## tetragonal CeAgAl₃ [I4mm]
r2SCAN meta-GGA results
cell volume per atom: 20.6 Å^3/atom

## La2ZnCrO6 [P-1]
r2SCAN+U results
cell volume per atom: 11.9 Å^3/atom

## rhombohedral Mg₂IrCu₃ [R3̄m]
r2SCAN meta-GGA results
cell volume per atom: 14.5 Å^3/atom

## Rb2ZnSi2O6 [C2221]
r2SCAN meta-GGA results
cell volume per atom: 15.1 Å^3/atom

## tetragonal BaAl₄ [I4/mmm]
r2SCAN meta-GGA results
cell volume per atom: 23.7 Å^3/atom

## rhombohedral Y₆PoO₁₂ [R3̄]
r2SCAN meta-GGA results
cell volume per atom: 13.9 Å^3/atom

## orthorhombic LuNiGa₂ [Cmcm]
r2SCAN meta-GGA results
cell volume per atom: 16.2 Å^3/atom

## Sr8Sn2Si [C2/m]
r2SCAN meta-GGA results
cell volume per atom: 39.4 Å^3/atom

## Cs2SrGeBr6 [Fm-3m]
r2SCAN+rVV10 results
cell volume per atom: 37.4 Å^3/atom

## orthorhombic Ag₂Au₃Zn₂ [Immm]
r2SCAN meta-GGA results
cell volume per atom: 16.7 Å^3/atom

## orthorhombic CoNiGe₂ [Pmc2₁]
r2SCAN meta-GGA results
cell volume per atom: 13.1 Å^3/atom

## tetragonal SrYSb [I4/mmm]
r2SCAN+rVV10 results
cell volume per atom: 33.1 Å^3/atom

## tetragonal LaCoPdSb₂ [P4/nmm]
r2SCAN meta-GGA results
cell volume per atom: 21.0 Å^3/atom

## PaIBr3 [C2/m]
r2SCAN+rVV10 results
cell volume per atom: 38.3 Å^3/atom

## LaY3Al2 [Pmc21]
r2SCAN meta-GGA results
cell volume per atom: 27.8 Å^3/atom

## Pt7Cu4 [P1]
r2SCAN meta-GGA results
cell volume per atom: 14.1 Å^3/atom

## monoclinic V₂Rh₅Pt₅ [C2/m]
r2SCAN meta-GGA results
cell volume per atom: 14.2 Å^3/atom

## Na2CoS2 [Ibam]
r2SCAN meta-GGA results
cell volume per atom: 20.2 Å^3/atom

## hexagonal SrRh₃Al₂ [P6/mmm]
r2SCAN meta-GGA results
cell volume per atom: 17.6 Å^3/atom

## tetragonal BaLaMg₂Ru [P4/mmm]
r2SCAN meta-GGA results
cell volume per atom: 30.1 Å^3/atom

## orthorhombic Ca₂PdIn₃ [Pmm2]
r2SCAN meta-GGA results
cell volume per atom: 25.2 Å^3/atom

## monoclinic K₂Cu₂MgCl₆ [C2/m]
r2SCAN+rVV10 results
cell volume per atom: 23.9 Å^3/atom

## hexagonal Cr₂(NH₃)₆(NH₂)₃I₃ [P6₃/mmc]
r2SCAN+rVV10 results
cell volume per atom: 11.4 Å^3/atom

## tetragonal VNi₆Sb [P4/mmm]
r2SCAN meta-GGA results
cell volume per atom: 11.8 Å^3/atom